DFT results

Formula & Space group & Method & Remark & net spin moment [Bohr magnetons per atom] & lab value \\
\hline
PtSrAs$_2$O$_5$ & C2/c, #15 & r²SCAN+rVV10 & - & 0.00 & - \\
SnTeS$_4$ & P2/m, #10 & r²SCAN+rVV10 & - & 0.00 & - \\
Ag$_2$Cr$_5$V$_3$ & P4mm, #99 & r2SCAN meta-GGA & the magnetic order is undecided & 0.00 & - \\
MnKC$_4$Sb & Immm, #71 & r2SCAN meta-GGA & - & 0.00 & - \\
Co$_3$KO$_4$ & P3$_1$21, #152 & r²SCAN+U & - & 0.25 & - \\
GaRuMn & I$\bar{4}$m2, #119 & r2SCAN meta-GGA & - & 0.00 & GaRuMn (C1_b half-Heusler, F-43m): saturation moment per atom 0.1 μB \\
Co$_2$CuSe$_3$ & Pnma, #62 & r²SCAN+rVV10 & - & 0.00 & - \\
SnCr$_2$Se$_5$ & Fddd, #70 & r²SCAN+rVV10 & - & 0.00 & - \\
Zr$_{12}$K$_{23}$ClO$_{36}$ & P1, #1 & HSE06 hybrid DFT & - & 0.00 & - \\
RhMnLaO$_4$ & P2$_1$/c, #14 & r²SCAN+U & - & 0.00 & - \\
ordered GaSb$_{0.5}$As$_{1.5}$ & P3m1, #156 & r²SCAN+rVV10 & - & 0.00 & - \\
Pd$_3$TiSi$_3$ & Cmcm, #63 & r2SCAN meta-GGA & - & 0.00 & - \\
TiPb$_2$O$_6$ & P4$_2$/mnm, #136 & r²SCAN+rVV10 & - & 0.00 & - \\
IrHfPtO$_6$ & Pca2$_1$, #29 & r2SCAN meta-GGA & - & 0.00 & - \\
V$_2$Nb$_2$MgO$_8$ & P2$_1$2$_1$2, #18 & r²SCAN+U & - & 0.00 & - \\
Ni$_2$La$_2$O$_5$ & C2/c, #15 & r²SCAN+U & - & 0.00 & - \\
MnHgS$_2$ & I$\bar{4}$2d, #122 & r2SCAN meta-GGA & - & 0.00 & - \\
CoRu2 & R-3m & r2SCAN meta-GGA & the magnetic order is undecided & 0.62 & - \\
Zn2Nb2Te5 & Fdd2 & r²SCAN+rVV10 & - & 0.00 & - \\
HfFeCu2 & R3m & r2SCAN meta-GGA & the magnetic order is undecided & 0.00 & - \\
Al$_2$CoMg$_3$O$_8$ & C2/m, #12 & r²SCAN+U & - & 0.00 & - \\
Y$_2$Sr$_2$O$_5$ & Cmcm, #63 & r2SCAN meta-GGA & - & 0.00 & - \\
IrBa$_3$O$_5$ & C2/m, #12 & r2SCAN meta-GGA & - & 0.00 & - \\
cesium diuranate & C2/m, #12 & r²SCAN+U & - & 0.00 & - \\